crystal; symmetry; case; functional; remark; result
product complex of the vapor-phase ligand redistribution Al(CH3)2Cl + Zn(C2H5)2 → Al(C2H5)(CH3)2 + Zn(C2H5)Cl; -; singlet; r2SCAN-D4//ωB97X-D3(BJ); not checked against measurements; enthalpy at 298 K with respect to the infinitely separated reactants -72.4 kJ mol⁻¹
reaction Ru(dmpd)* + O* → Ru(CH3C(CH)CHC(CH2)CH3)* + OH* on Ru(10-15); -; dmpd: 2,4-dimethylpentadienyl; rev-vdW-DF2; -; "TS C···H distance (bond cleavage) 1.47 angstrom; H–O distance in the transition state, forming bond 1.19 angstrom; magnitude of the imaginary frequency at the transition state in the rigid-slab approximation 1379 cm^-1; transition-state net Bader charge of the adsorbate -0.93 e; ZPE(TS) − ZPE(reactant state) -0.18 eV"
cross-layer C_SV_S complex in suspended monolayer 2H-WS2; -; -; rev-vdW-DF2; "a lower bound, as the guest's own compounds aren't counted; not checked against measurements"; "charge-neutral formation energy, W-rich limit, C from graphite 3.03 eV; charge-neutral formation energy, S-rich limit, C from graphite 5.52 eV"
Si; Fd-3m; ordered alloy with Ti on 1 of 16 Si sites, neutral Si15Ti cell of symmetry F-43m; DFT (r2SCAN); -; "average lattice constant a (per host unit cell) 5.493 angstrom; volume difference from the pure host crystal per titanium atom 9.5 Å³"
monoclinic HfO2; P2_1/c, monoclinic; Zr on the Hf site (ZrHf), in its lowest form at each charge; hybrid DFT (HSE06); not checked against measurements; "(0/1−) acceptor level above the valence band 5.58 eV; pressure coefficient of ε(0/-1) − EV 18 meV/GPa; linear pressure coefficient of E_CBM − ε(0/-1) -18 meV/GPa"
bare NiSi (010) substrate (Pnma axes, b < a, c); -; "C atom (bonded to 3 H and N; one of 3 alike) of intact adsorbed AlH3(NMe3), coverage 0.89 per nm²"; r2SCAN ΔSCF on r2SCAN+rVV10 geometries; "not checked against measurements; the thin slab distorts; the surface is metastable, as it has a lower form; at best metastable, as a reacted form is lower"; initial-state part of the C 1s shift (relative to C bonded to 3 H and N in gaseous AlH3(NMe3), after adding the adsorbate-free surface's work function) 1.78 eV
amorphous SiO2 with 4.1 OH per nm²; -; "C atom (in C16H41HfN4; bonded to 2 H, N and C; C-N 1.49 Å, C-C 1.51 Å; one of 3 alike) of reacted Hf(NEt2)4 (turned into C16H41HfN4 (with H from the slab, on O)), coverage 0.34 per nm²"; r2SCAN on r2SCAN+rVV10 geometries; "one small patch, and a learned potential made the glass; the surface is metastable, as it has a lower form; other products may be lower"; "Q_Bader of C (ground state) 0.32 e; net Bader charge of the core-ionized carbon atom, core-hole charge included -0.78 e; increase in the adsorbate's Bader electron population with the core hole (an overestimate of the charge transfer) 0.05; initial-state C 1s CLS range over like atoms (max − min) 0.35 eV"
an extra Zn atom in amorphous LaAlO3; -; Fermi level at mid-gap; HSE06 on r2SCAN geometries; "not checked against measurements; a learned potential made the glass"; most stable charge state 2 e
peracetic acid-mediated oxidation of the Ge–H bond of GeH(SiH3)F-H (a molecular model of SiGe) in water; -; 3 further explicit waters, etchant at 1 mol/L, multistep oxidation; ωB97M-V/SMD//B3LYP-D4; "this method missed its lab check; probably too high, as this functional overestimates saddles with a long O-O bond"; electronic energy of the second transition state relative to the separated reactants (Ge-O forms, H-O forms, Ge-H breaks and O-O breaks) 84.8 kJ/mol
AlNi; Pm-3m, cubic; step (edge ∥ [010]) on the (100) surface (Al termination), unreconstructed, one layer high, from the vicinal (301) surface with terraces 8.6 Å wide, lowest-energy edge termination in PBEsol at midway chemical potentials, whose least coordinated atom is Al with 8 neighbours, with 0.5 fewer Al atoms per period than the crystal and its terraces would have, for the Al atom with 11 neighbours within 2.98 Å; DFT-PBEsol; -; "z − z_bulk (z along the outward normal of the vicinal surface) 0.12 angstrom; mean signed deviation of bond lengths from their bulk values 0.6 %"
Co3Si; P6_3/mmc, hexagonal; -; rev-vdW-DF2; -; average volume per atom 10.3 Å3/atom
AlSb; F-43m; interstitial Ru, in the growth that favours it most, with chemical potentials relative to the elements of -1.3 eV for Ru; r2SCAN+rVV10 with HSE06 band edges; "a lower state may be missing; not checked against measurements"; "formation energy (charge +2, Fermi level at VBM) 2.67 eV; formation energy (charge +1, Fermi level at VBM) 2.75 eV; formation energy (charge 0, Fermi level at VBM) 3.16 eV; formation energy (charge -1, Fermi level at VBM) 4.75 eV; formation energy (charge -2, Fermi level at VBM) 6.17 eV; formation energy (charge -3, Fermi level at VBM) 8.47 eV"